Computed values

1. MoW3O8F8 in Imm2: rev-vdW-DF2 enthalpy of mixing ΔH_mix from the Cmcm end members WO2F2 and MoO2F2 3.327 meV per atom